Task: estimate the r2SCAN+U result for a neutral O vacancy in sarcopside-type Ni3(PO4)2 (P21/c) (O-rich).
Answer: formation energy 4.9 eV

Q: What does DFT (r2SCAN) give for a neutral Al vacancy in Ta4AlC3 (P63/mmc) (Al-rich)?
A: The formation energy is 1.9 eV.

Q: What does DFT (r2SCAN) give for the neutral Re vacancy in InRe3N6 (indium rhenium nitride) (P6_322, hexagonal) (Re-rich)?
A: The formation energy is 8.2 eV.

Q: What does r2SCAN+rVV10 give for the neutral Cu vacancy in Tl2CuVSe4 (thallium copper vanadium selenide) (Fddd, orthorhombic) (Cu-rich)?
A: The formation energy is 1.4 eV.

Task: estimate the DFT (r2SCAN) result for the neutral O vacancy in KBa3Sr4Ir4Ta4O24 (P-43m, cubic) (O-rich).
Answer: formation energy 4.5 eV

Task: estimate the r2SCAN+U result for the neutral Fe vacancy in MgFe2O3 (magnesium iron oxide) (C2/c, monoclinic) (Fe-rich).
Answer: formation energy 0.7 eV

Task: estimate the DFT (r2SCAN) result for the neutral Zn vacancy in ZnCN2 (zinc carbodiimide) (I-42d, tetragonal) (Zn-rich).
Answer: formation energy 4.8 eV

Task: estimate the r2SCAN+rVV10 result for the neutral Br vacancy in Ba2AgBr3 (barium silver bromide) (P2_1/m, monoclinic) (Br-rich).
Answer: formation energy 3.6 eV

Q: What does r2SCAN+rVV10 give for the neutral S vacancy in Ba2Sr6YbS9 (barium strontium ytterbium sulfide) (P-31m, trigonal) (S-rich)?
A: The formation energy is 5.3 eV.

Task: estimate the DFT (r2SCAN) result for the neutral Se vacancy in Cs3WAsSe3 (Pnma, orthorhombic) (Se-rich).
Answer: formation energy 3.2 eV

Q: What does DFT (r2SCAN) give for the neutral Ni vacancy in NiPd4 intermetallic (I4/mmm, tetragonal) (Ni-rich)?
A: The formation energy is 1.1 eV.

Task: estimate the DFT (r2SCAN) result for the neutral O vacancy in NaSr3Ti4O12 (sodium strontium titanium oxide) (Im-3m, cubic) (O-rich).
Answer: formation energy -0.3 eV

Q: What does DFT (r2SCAN) give for a neutral Al vacancy in Al3Ti8N7 (R-3m) (Al-rich)?
A: The formation energy is 2.5 eV.

Q: What does DFT (r2SCAN) give for a neutral O vacancy in LiPr4AgO8 (Cmmm) (O-rich)?
A: The formation energy is 1.8 eV.

Q: What does DFT (r2SCAN) give for the neutral O vacancy in cristobalite-type boron arsenate (O-rich)?
A: The formation energy is 2.7 eV.

Task: estimate the r2SCAN+rVV10 result for the neutral In vacancy in LiIn5Se4S4 (F-43m, cubic) (In-rich).
Answer: formation energy 3.6 eV

Q: What does hybrid DFT (HSE06) give for the neutral Se vacancy in Ca3AgAlAs2Se2 (P2/m, monoclinic) (Se-rich)?
A: The formation energy is 4.8 eV.

Task: estimate the DFT (r2SCAN) result for the neutral N vacancy in ThSi3N (P-3m1, trigonal) (N-rich).
Answer: formation energy 3.7 eV

Task: estimate the r2SCAN+rVV10 result for the neutral Ba vacancy in Ba3BiO5 (barium bismuth oxide) (C2, monoclinic) (Ba-rich).
Answer: formation energy 5.8 eV

Q: What does HSEsol give for the neutral O vacancy in BaSrAlTaO6 (F-43m, cubic) (O-rich)?
A: The formation energy is 6.9 eV.

Task: estimate the DFT (r2SCAN) result for the neutral Y vacancy in CaY7Ag2Si6As4 (R3m, rhombohedral) (Y-rich).
Answer: formation energy 4.5 eV

Q: What does DFT (r2SCAN) give for the neutral vanadium vacancy in TiVC2 (titanium vanadium carbide) (R-3m, rhombohedral) (V-rich) (remark: sensitive to the supercell)?
A: The formation energy is 5.1 eV.

Q: What does DFT (r2SCAN) give for a neutral O vacancy in CaCdTe2O8 (P2/c) (O-rich)?
A: The formation energy is 1.9 eV.

Q: What does r2SCAN+U+rVV10 give for a neutral O vacancy in Co2MnSc6O12 (I41/amd) (O-rich)?
A: The formation energy is 6.8 eV.